First-principles data

At the DFT-PBEsol level, randomly placed Co atoms on Cu sites in CuAl₂ [I4/mcm] (9% of Cu sites, equivalent to 2.9 per 100 total lattice sites) shows a typical Co–Co nearest-neighbor distance of 4.67 Å, a typical nearest-neighbor distance from Co to Cu of 2.43 Å, a typical nearest-neighbor distance from Co to Al of 2.46 Å, a typical Cu–Cu nearest-neighbor distance of 2.39 Å, a typical nearest-neighbor distance from Cu to Al of 2.54 Å and a typical Al–Al nearest-neighbor distance of 2.71 Å.